Calculated properties

Within ωB97M-V//ωB97X-D3(BJ), the gas-phase dissociative electron attachment e⁻ + SiF3(NHMe) → SiF3⁻ + NHMe (remark: not checked against measurements) is found to have a 0 K thermochemical limit for the reaction of 2.31 eV.
the midway position of the rigid shift by 1/6[11-2] across (111) in a random face-centred cubic Al0.833Zn0.167 alloy (without segregation) was studied in PBEsol on r2SCAN geometries (remark: not checked against measurements), where its generalized stacking fault energy equals 156 mJ/m².
Within scalar-relativistic r2SCAN, an isolated pair of neutral Mn and Br atoms (lowest electronic state found, relative to the separate atoms) (remark: not checked against measurements) is found to have an interaction potential at an internuclear distance of 0.25 Å of 9145.3 eV, an interaction potential at an internuclear distance of 0.3 Å of 5998.8 eV, an interaction potential at an internuclear distance of 0.35 Å of 4098.7 eV, an interaction potential at an internuclear distance of 0.4 Å of 2781.0 eV, an interaction potential at an internuclear distance of 0.45 Å of 1950.9 eV and an interaction potential at an internuclear distance of 0.5 Å of 1416.6 eV.
Within harmonic transition-state theory on rev-vdW-DF2, the reaction SiI* → I* + Si* on Si-terminated tetragonal MoSi2(112) (remark: this method missed its lab check on barriers; the surface itself rearranges) is found to have a log10(k1/s⁻¹), forward step, T = 200 °C of 11.3, a log10(k1/s⁻¹), forward step, T = 300 °C of 11.5 and a log10(k1/s⁻¹), forward step, T = 400 °C of 11.5.
Within RPBE, the Ti adatom on Al/Ti-terminated D022 Al3Ti(112) (ideal cut) (remark: the same calculation in r2SCAN missed its lab check on pure metals' adatoms; its lowest form is Ti on Al's site plus Al adatom; uses lower magnetic states in which it wasn't relaxed; this ideal face wouldn't be stable in equilibrium) is found to have a migration barrier perpendicular to [11-1] of 1.04 eV, an Ea of diffusion ⊥ [11-1], formation energy included, stoichiometric crystal at 300 °C of 2.88 eV and a ΔE_mig (⊥ [11-1], relative to lowest metastable state on path) of 0.48 eV.
The band of the antisymmetric stretch of H bonded to two Si (one mode per cell) at the reacting site after the step SiH2CH3* → SiH* + CH4(g) (at two bonded surface atoms (Si-SiH2CH3 and Si-H)) on otherwise H-terminated Si(110) (1.3 nm² cell) was studied in PBEsol (remark: not checked against measurements; the product may have lower forms; rough, from few k-points), where its in-plane infrared intensity Ix + Iy per cell equals 2200 km/mol.
An O atom (bonded to 1 In and 2 Zn; 3.59 Å from the defect) at an O vacancy holding one H (charge +1; as H on metal; the missing O was bonded to 1 In, 1 Ga and 2 Zn; nearest metals Zn at 1.8 Å, In at 2.2 Å, Zn at 2.3 Å, Zn at 3.0 Å and Ga at 3.1 Å) in amorphous InGaZnO4 (cooled at 3 K/ps) was studied in LAK on r2SCAN geometries (remark: such values missed their lab check; a learned potential made the glass), where its oxygen-17 quadrupolar coupling C_Q equals 2.97 MHz.
Within ωB97M-V//ωB97X-D3(BJ), the gas-phase ion-pair formation e⁻ + SbBr2(NH2) → SbBr(NH2)⁺ + Br⁻ + e⁻ (remark: not checked against measurements) is found to have a 0 K thermochemical limit for the reaction of 6.83 eV.
Within LDA on r2SCAN+rVV10 geometries, anatase TiO2 (110) (bulk I41/amd, free-standing slab, 10 cation layers) (bare) (remark: not checked against measurements; these methods wrongly put other TiO2 phases below rutile) is found to have an energy difference ΔE relative to the bulk tetragonal rutile (P42/mnm) phase of 414.7 meV per cation and a total energy of the uncleaved crystal relative to that of bulk rutile (space group P42/mnm) of -35.8 meV per cation.
the reaction Rh(MeCp)* + O* → Rh(cyclo[C(CH2)CHCHCHCH])* + OH* on Rh(211) was studied in RPBE//rev-vdW-DF2 (remark: this method puts whole depositions too far uphill), where its ΔE of reaction with adsorbates at infinite separation equals -0.25 eV.
Within harmonic transition-state theory on r2SCAN+rVV10//rev-vdW-DF2, the reaction SiH2F2* → SiH2F* + F* on W(110) (remark: the same calculation in rev-vdW-DF2 missed its lab check on barriers; it probably has a faster way to split) is found to have a log10(k1/s⁻¹), forward step, T = 200 °C of 8.2, a log10(k1/s⁻¹), forward step, T = 300 °C of 9.0, a log10(k1/s⁻¹), forward step, T = 400 °C of 9.5, a log10 of the backward rate constant in site⁻¹ s⁻¹ at 300 °C and unit coverages of 9.7 and a log10 of the reaction probability per gas-surface collision at 300 °C of 0.0.
The Pt_i defect in GaN (in its lowest form at each charge) was studied in DD-r2SCAN (remark: not checked against measurements), where its E(2+/+) - E_VBM equals 0.88 eV, its linear pressure coefficient of ε(+2/+1) − E_VBM equals -3 meV/GPa and its pressure coefficient of the (+2/+1) transition level relative to the conduction band, as depth below the CBM equals 41 meV/GPa.
Within RPBE//rev-vdW-DF2, the decomposition of surface-bound CH3F to surface-bound CH3 and fluorine adatom on Ru(0001) (remark: not checked against measurements) is found to have a ΔE of reaction with adsorbates at infinite separation of -0.82 eV.
Within TASK on r2SCAN+rVV10 geometries, Nb-substituted 2H-MoS2 (P63/mmc, 4.17% of Mo replaced, N_Nb = 7.7×10²⁰ cm⁻³) (bulk layered crystal, periodic array of neutral dopants, at the undoped r2SCAN+rVV10 lattice, no spin-orbit coupling) (remark: the same calculation in HSE06 missed its lab check) is found to have an optical effective mass of holes m*_opt of 0.847 m0 and an ωp (unscreened) of 1.12 eV.
gaseous SiCl (name: chlorosilylidyne radical) was studied in ωB97X-D3(BJ), where its zero-point vibrational energy (ZPVE) equals 0.034 eV and its vibrational constant ωe equals 544 cm-1.
Within transition-state theory on optB88-vdW//r2SCAN+rVV10, benzenethiol adsorbed on amorphous Al2O3 with 7.2 OH per nm² (1.11 nm² cell, gas at 10 Pa) (remark: not checked against measurements; one patch of a glass that a learned potential made; the slab has a lower form) is found to have a log10 of the fractional coverage of physisorbed or chemisorbed intact molecules in equilibrium with the gas at 250 °C, not counting reactions of -3.0.
Within PBEsol, the Ga_Cu defect in C16 Al2Cu (remark: not checked against measurements) is found to have a P_min, lowest principal value of the elastic dipole tensor Pij (P > 0 for expansion) of 4.1 eV, an intermediate principal elastic dipole component (sign convention: positive = expansive) of 4.1 eV and a highest principal component of the elastic dipole tensor, P_max (positive for expansion of the host) of 5.7 eV.
Within ωB97M-V//ωB97X-D3(BJ), gaseous Ir(Me-amd) (name: (N,N'-dimethylacetamidinato)iridium) is found to have a ΔE for cation relaxation from the neutral equilibrium structure of -0.13 eV and a change in anion energy upon optimization from the neutral structure (anion rearranges) of -0.43 eV.
N2(ads) on Si-terminated TiSi2(111), C54 phase was studied in optB88-vdW//rev-vdW-DF2 (remark: the same calculation in rev-vdW-DF2 missed its lab check), where its surface binding energy of the adsorbate, Eb (negative if bound) equals -0.35 eV and its E_form using NH3 gas and H2 gas as references equals 1.20 eV.
B2 AgMg was studied in RPBE (remark: not checked against measurements), where its electron-phonon mass enhancement parameter λ equals 0.244, its transport e-ph coupling strength λtr equals 0.240 and its logarithmic average phonon frequency ω_log equals 12.1 meV.
gaseous WCl3(NH2) (name: amidotrichlorotungsten) was studied in B2GP-PLYP-D3(BJ)//ωB97X-D3(BJ) (remark: not checked against measurements), where its IP_vert equals 7.56 eV, its ionization energy (adiabatic) equals 7.22 eV, its electron affinity at the fixed neutral geometry equals 1.01 eV, its EA_ad equals 1.85 eV and its E(neutral) − E(anion) at the anion's equilibrium geometry equals 2.65 eV.
the reactant complex of the gas-phase abstraction Cu(dmap)2 + H → Cu(CH3N(CH3)CHCH(CH3)O)(dmap) + H2 (singlet; dmap: 1-dimethylamino-2-propoxide) was studied in ωB97M-V//ωB97X-D3(BJ) (remark: not checked against measurements), where its ΔH(298 K) relative to separated reactants equals -63.4 kJ mol⁻¹.
An O atom (in CO; bonded to C) of reacted Cr(CO)6 (split into C5CrO5 (on Ni and Si) and CO (on Ni)) on bare Pnma-NiSi(010) (shortest cell edge along b) (coverage 0.89 per nm²) was studied in r2SCAN ΔSCF on r2SCAN+rVV10 geometries (remark: its lab check passed, but had no case like this; the thin slab distorts; the surface is metastable, as it has a lower form; other products may be lower), where its O 1s core-level binding energy relative to EF (calibrated against one experimental peak) equals 532.67 eV.
Va_N-C_N in beta-Si3N4 in P6_3/m, hexagonal (charge +1, spin 1/2, on the N site with 3 Si at a mean 1.74 Å and the N site with 3 Si at a mean 1.74 Å, about C1 symmetry, nucleus: Si with 3 N at 1.73 to 1.75 Å and 1 C at 1.82 Å, 1.82 Å from the atom with the most spin) was studied in PBEsol on HSE06 geometries (remark: this charge is never the stable one; the isotropic part lacks core polarization), where its Si-29 contact hyperfine constant equals 26.9 MHz and its b(²⁹Si) (A∥ = a + 2b) equals -0.94 MHz.